Computed values

At the r²SCAN level, NaLaTaMoO$_{6}$ [P2$_{1}$] shows a bulk modulus of 161 GPa.